* Bi₂AsSe (10-10) (No. 166), 10.6 Å film: HISS (remark: doubtful: it includes the strain energy of another functional's geometry) specific surface energy 0.07 J/m2
* TaFe₄In (No. 216), neutral Fe_Ta defect, 24-atom cell: PBEsol+DMFT largest local d moment surviving at long times in the paramagnet 2.354 Bohr magnetons, largest instantaneous d-shell magnetic moment 2.654 Bohr magnetons
* SrAu₂ZnGa (No. 119), In_Ga defect, 1 in 5: r²SCAN a-axis lattice constant 4.385 Å, lattice parameter c 11.38 Å, mean distance between the dopant and its 4 nearest neighbours 2.751 Å, change in cell volume per atom 1.479 %
* NaLiBe₂As₂ (No. 164): sX-LDA computed E_gap 1.75 eV
* Ag4Hg2SiGeS6Te2 (Pm): HSE mixing energy relative to Ag₂HgGeS₃Te and Ag₂HgSiS₃Te in the Cm structure 0.727 meV atom⁻¹
* ε-nickel nitride, Al_Ni defect, 1 in 18: LDA density of states within about 0.4 eV of the Fermi energy 0.609 states/eV per atom
* Zr₂AlFe₇Au₂ (No. 35), close pair: HSE density of states within about 0.4 eV of the Fermi energy 0.430 states/eV per atom, spin polarisation near the Fermi level -26.25 %, M_tot per cell 35.31 Bohr magnetons, maximum local spin moment 3.058 Bohr magnetons
* CoRh₄ (No. 87): GGA-PBEsol volume 13.0 Å³ per atom
* Fe3Pt2Ni3 (Pmmm), neutral Fe-on-Pt antisite, 32-atom cell: r²SCAN density of states within about 0.4 eV of the Fermi energy 0.612 states/eV per atom, spin polarisation near the Fermi level -55.93 %, M_tot per cell 51.59 Bohr magnetons, maximum local spin moment 3.308 Bohr magnetons
* Mg₃ZnO₄ (1 0 0) (No. 129), 7.5 Å film: HSE computed lowest direct band-gap energy E_dir 2.470 eV
* PdPt₂Si₂ (No. 127): r²SCAN theoretical density 12.79 g/cm³, average nearest-neighbor distance 2.530 Å, a-axis lattice constant 6.859 Å, lattice parameter c 3.052 Å, average distance from Pt to its 13 nearest neighbors 2.786 Å
* CaMgAuAl (1 1 0) (No. 12), 8.1 Å film: r²SCAN+rVV10 density of states within about 0.2 eV of the Fermi energy 0.632 states/eV per atom